Within rev-vdW-DF2, the surface reaction CH2CHCH(CH2)O* + O* ⟶ CH2CCH(CH2)O* + OH* on the Ir(100) slab (remark: not checked against measurements) is found to have a reaction energy E_rxn, non-interacting separate adsorbates of -0.11 eV. decomposition of adsorbed CCHCH2CCCHCHC to adsorbed CCH2CHC and adsorbed CCHCHC on Rh(211) with 5.6 preadsorbed O atoms per nm² (lateral cell area: 1.07 nm²) was studied in optB88-vdW//rev-vdW-DF2 (remark: not checked against measurements; the surface itself rearranges; the layer rearranges into a higher form than its reference, and a lower one may exist; the search may have missed a lower arrangement of the layer), where its reaction energy E_rxn, non-interacting separate adsorbates equals 0.04 eV. Within rev-vdW-DF2//r2SCAN+rVV10, the reaction O-SnMe(NMe2)2* + O3 → O-Sn(NMe2)2(OOOMe)* (oxidant's insertion; following O-H* + SnMe(NMe2)3 → O-SnMe(NMe2)2* + HNMe2; the grafted Sn is bonded to one O of the surface) on α-cristobalite SiO2(101) with single silanols (one OH per surface Si) at 4.9 per nm² (lateral cell area of 1.63 nm²) (remark: not checked against measurements) is found to have a reaction energy ΔE, separated reactants → product of -2.16 eV.